Simulation summary

1. As vacancy with added Cl near the Al₂O₃/As-terminated In₀.₅Ga₀.₅As(001) interface, at a depth of 1.1 Å in In₀.₅Ga₀.₅As, measured from interface 1 between its upper As-terminated (001) face and Al₂O₃: HISS (remark: one site in one model; one charge is only metastable; the glass itself may hold the carrier; the same calculation in HSE06 missed its lab check) ε(+2/+1) − E_VBM, In₀.₅Ga₀.₅As 0.97 eV